DFT results

1. orthorhombic CaLiSb (Pnma, #62), Mg on the Li site, site fraction 1/8: r²SCAN substitution energy 1.35 eV
2. infinite-layer SrCuO2 (P4/mmm), Ir substituting for Sr, 1 in 8: PET-OMat-S (machine-learned potential) substitution energy 7.07 eV
3. rhombohedral AlBiF6 (R-3, #148), Sn on the Bi site, site fraction 1/4: r²SCAN substitution energy 0.95 eV
4. tetragonal Pt9Y2Sb (P4/mmm, #123), Lu on the Y site, site fraction 1/4: HSE (remark: doubtful: it includes the strain energy of another functional's geometry) substitution energy -0.17 eV